Calculated properties

Q: What does r²SCAN+D3(BJ) give for MoReS4 (Pmmn, No. 59)?
A: The bulk modulus is 51 GPa.